First-principles data

Compound & Symmetry & Method & Result \\
\hline
La2GeS5 & Pbam & r²SCAN & DOS at EF 0.043 per eV per atom \\
AmTiSbO6 & P312 & r²SCAN & dNN(Ti–O) 1.97 Å; dNN(Sb–O) 1.98 Å; dNN(Am–O) 2.40 Å \\
Pd3Se & Cmcm & r²SCAN & optical absorption per unit volume of a small spherical particle in water between 400 and 700 nm 19 μm²/μm³; optical absorption per unit volume of a small spherical particle in water between 700 and 1350 nm 5.3 μm²/μm³ \\
RhMnTiSi & F-43m & r²SCAN & energy spacing of the two uppermost valence bands 0.00 eV \\
CaPd6Cu6 & Immm & r²SCAN & real part of the relative permittivity at 633 nm -5.5; imaginary relative permittivity (2nk) at 633 nm 18 \\
AlGaBa3Ge2 & Imm2 & r²SCAN & modulus of rigidity 23.4 GPa; modulus of elasticity 57.8 GPa; Poisson's ratio ν 0.24; density ρ 4.90 g/cm³; inverse volume compressibility 36.3 GPa; A^U 0.59 \\
CoLi4GeO6 & C2 & HSE06 & calculated lowest direct bandgap 2.86 eV \\
SnIrRhSc & I-4m2 & r²SCAN & reflectivity at 450 nm 44 %; reflectivity at 550 nm 46 %; reflectivity at 633 nm 53 %; reflectivity at 650 nm 55 % \\
LiCdInBr4 & P21/m & r2SCAN+rVV10 & centre of gravity of the occupied Br 4p states with respect to the top of the valence band -2.03 eV \\
Sn4AgRh3La2 & P-4m2 & r²SCAN & spectral extent of optical hyperbolicity 0.00 eV; interband ε2 averaged over 800–2500 nm 32 \\
Ga6Ni4Ba & P-6m2 & r²SCAN & reflectivity at 450 nm 44 %; reflectivity at 550 nm 57 %; reflectivity at 633 nm 66 %; reflectivity at 650 nm 67 % \\
K2Bi(IO3)5 & Aem2 & r²SCAN & effective mass of electrons along the crystallographic a axis 1.4 mₑ; electron effective mass along [001] 1.6 mₑ; electron effective mass along the b axis 4.0 mₑ \\
Sc4YSb5 & Immm & r2SCAN+rVV10 & unscreened Drude ħω_p 2.60 eV; lowest plasmon energy ħω_pl 15.46 eV; solar absorptance of an opaque sample 56 %; visible light transmission (VLT) through a 10 nm film 30 %; spectral extent of optical hyperbolicity 0.00 eV; interband ε2 averaged over 800–2500 nm 11 \\
In2Cu & C2/c & r²SCAN & formation enthalpy -0.02 eV/atom \\
Al3MgLa & I-4m2 & r²SCAN & mean net atomic charge of La from Bader analysis 1.32 e; mean net atomic charge of Mg from Bader analysis 1.45 e; mean net atomic charge of Al from Bader analysis -0.92 e \\
BiPb2Rb2Sb & P3m1 & r2SCAN+rVV10 & E_hull 16 meV/atom; cohesive energy of the solid 2.58 eV/atom; density ρ 6.25 g/cm³; ΔEf with SOC -0.382 eV/atom \\